DFT results

hydroxylated monoclinic ZrO2(-111), with 4.5 bridging OH per nm², reaction C6H6N* + H2 → aniline + H* at a full inhibitor layer of aniline (bound by aniline + OH* → C6H6N* + H2O; 2.3 per nm²), 1.33 nm² cell, gas at 10 Pa
functional: transition-state theory on HSE06-D3(BJ)//r²SCAN+rVV10
remark: r2SCAN+rVV10 missed its lab check on layers' densities and losses; with estimated vibrations
log10 of the first-order rate constant for reaction of the adsorbed species, in s⁻¹, at 250 °C: 2.6

a 4-atom Au cluster on monolayer 1T-HfS2, lowest form found, unreacted with the surface
functional: r²SCAN+rVV10
remark: this method missed its lab check; rests on an intact structure that is metastable against reacting with the surface
Eb/n relative to isolated adatoms (positive = attractive): 1.09 eV
detachment energy of one atom to an isolated adatom: 1.36 eV

the aqueous equilibrium [Cu(H2O)4]⁺ + NH2OH ⇌ [Cu(NH2OH)(H2O)3]⁺ + H2O, ligand, in any protonation state: hydroxylamine
functional: ωB97M-V/SMD//B3LYP-D4 with no outer waters
remark: this method missed its lab check; the method's mean absolute error on like measurements is 8.1 log units
log stability constant (log₁₀ K) at 25 °C: 4.6
ΔrG° at 25 °C: -26.1 kJ mol⁻¹

indium gallium oxide (amorphous, 2 In per 1 Ga), O atom (bonded to 4 In; 3.06 Å from the defect) at interstitial H (charge -1; as a hydroxyl; nearest metals In at 2.4 Å, In at 2.6 Å, In at 2.7 Å, In at 2.8 Å and Ga at 3.1 Å)
functional: r2SCAN meta-GGA
remark: not checked against measurements; a learned potential made the glass; metals trap two of the electrons, and in HSE06 such forms are almost never as stable as charge +1; without the cell's charged background, about 0.2 eV higher per unit of positive charge; with the core hole its sign may differ
initial-state chemical shift of the O 1s binding energy from its mean in the defect-free film: -0.10 eV
ΔEB(O 1s, initial state) with respect to the same site in the defect-free cell: 0.19 eV

aqueous Si-N scission with OH⁻ as the etching species (Si(CH2SiH3)(OH)2-NHSiH3 cluster for SiCN), associative pathway, 3 additional explicit waters, etchant concentration 1 mol/L
functional: ωB97M-V/SMD//B3LYP-D4
remark: this method missed its lab check; ωB97M-V's Si-N barriers are far below those from measured etch rates
free energy of activation ΔG_act (25 °C, max. rise from reactants or any prior minimum): 73.3 kJ mol⁻¹
log10 of the Eyring rate constant per bond (s⁻¹) at 25 °C and 1 M etchant: -0.1
log k2 (Eyring, per bond, k2 in M⁻¹ s⁻¹, 25 °C, infinite dilution): 1.8

EtCOOH adsorbed on Ir(111), with a quarter layer of O in fcc hollows (2×2), coverage 0.98 per nm², intact
functional: r²SCAN+rVV10
remark: at best metastable, as a reacted form is lower in r2SCAN+rVV10
total Bader charge summed over the adsorbate atoms, net of nuclear charge: 0.10 e
adsorbate-induced work function change: -1.03 eV

isolated slab with 8 metal-atom layers built from bulk P21/c Hf0.5Zr0.5O2 in the (-101) orientation, alternating Hf and Zr planes, 2 O per surface per 35 Å² cell replaced by 2 F each
functional: r²SCAN+rVV10
remark: not checked against measurements; the k-mesh can miss a band edge
ionization energy averaged over both surfaces: 9.24 eV
E_vac − E_CBM averaged over both faces: 4.85 eV
theoretical E_gap (counting any surface states): 4.39 eV

the aqueous cleavage of the Hf-O bond of HfF3-OSi(OH)3 (a cluster model of a silicate of Hf) by F⁻, 3 further explicit waters, etchant at 1 mol/L, a path on which the metal first binds the new group
functional: LC-ωPBE-D3(BJ)/SMD//B3LYP-D4
remark: this method missed its lab check; rough, as its top isn't a saddle; the metal has fewer neighbors than in many solids, so may react far more easily than its film; the metal may hold too few waters; ωB97M-V's barriers on metals are below measured ones; forms with a further bridge, which can be much lower, were left out
free energy of activation ΔG_act (25 °C, max. rise from reactants or any prior minimum): 58.2 kJ mol⁻¹
log10 of the Eyring rate constant per bond (s⁻¹) at 25 °C and 1 M etchant: 2.6

gas-phase dissociation AlMe(NH3) → AlMe + NH3
functional: r²SCAN-D4//ωB97X-D3(BJ)
remark: not checked against measurements
bond cleavage energy at 0 K: 0.48 eV

Mo substituting for one Al atom at a depth of 5.3 Å in Al-terminated Al3Ta(110)
functional: BEEF-vdW on rescaled rev-vdW-DF2 geometries
remark: the same calculation in rev-vdW-DF2 missed its lab check on pure metals
Mo_Al defect formation energy with chemical potentials from solid Mo and solid Al: 1.58 eV

superlattice of alternating (111) layers of rock-salt MgO and CaO, period of 1 + 1 cation planes, relaxed to zero stress
functional: DFT (PBEsol)
remark: not checked against measurements
energy relative to 0.5 rock-salt MgO + 0.5 rock-salt CaO: 156.2 meV per formula unit

m-hafnium oxide, N_O–Al_Hf, charge +1, spin 1/2, on the O site with 3 Hf at a mean 2.08 Å, about C1 symmetry, nucleus: Hf with 6 O at 2.06 to 2.24 Å and 1 N at 2.14 Å, 2.14 Å from the atom with the most spin
functional: r²SCAN on HSE06 geometries
remark: this charge is never the stable one
N↑ − N↓ in the atom's Voronoi cell: -0.010 electrons

bare α-Al2O3(0001), N atom (bonded to 2 H and C, and to Al of the surface) of intact adsorbed aniline, coverage 0.73 per nm²
functional: r²SCAN ΔSCF on r²SCAN+rVV10 geometries
remark: not checked against measurements
N 1s binding energy shift relative to N bonded to 2 H and C in gas-phase aniline: 1.70 eV
initial-state part of the N 1s shift (relative to N bonded to 2 H and C in gaseous aniline): 2.57 eV
final-state (screening) part of the N 1s shift (relative to N bonded to 2 H and C in gaseous aniline): -0.87 eV

a-InGaZnO4 at a low density of 4.75 g/cm³, Ga atom (neighbours O at 1.80, 1.89 and 1.99 Å; H at 1.59 Å; nearest metal Zn at 3.20 Å; 1.59 Å from the defect) at an O vacancy holding one H (charge -1; as H on metal; the missing O was bonded to 2 In, 1 Ga and 1 Zn; nearest metals Ga at 1.7 Å, Zn at 2.6 Å, In at 2.6 Å, In at 3.0 Å and Zn at 3.4 Å)
functional: LAK on r²SCAN geometries
remark: such values missed their lab check; a learned potential made the glass; it may ionize in a larger cell; metals trap two of the electrons, and in HSE06 such forms are almost never as stable as charge +1; includes a lasting rearrangement of the glass
⁷¹Ga QCC (C_Q): 23.0 MHz
quadrupolar asymmetry parameter ηQ: 0.67

rearranged form of fluorinated β-Ga2O3(010), with terminal F and bridging F, after adsorbing 0.7 HF per nm², reaction HF(g) → HF(surface, split or whole), 1.37 nm² cell
functional: r²SCAN+rVV10
remark: not checked against measurements; a rebuilt layer, which a real surface needn't reach
average reaction energy from zero to this coverage: -1.08 eV

Mg3Hg (space group R32), r2SCAN structure
functional: LAK + Boltzmann transport with a constant relaxation time
remark: the same calculation in r2SCAN missed its lab check on Hall coefficients for a constant mean free path; the mean Hall coefficient's sign depends on the scattering that is assumed
low-field ordinary Hall constant at 295 K for a field applied along the a direction (positive if hole-like): -0.453 ×10⁻¹⁰ m³/C
ordinary Hall resistivity per unit field ρH/B at 295 K for weak B along c (negative for electron-like conduction): 2.23 ×10⁻¹⁰ m³/C
orientationally averaged weak-field ordinary Hall coefficient at 295 K: 0.440 ×10⁻¹⁰ m³/C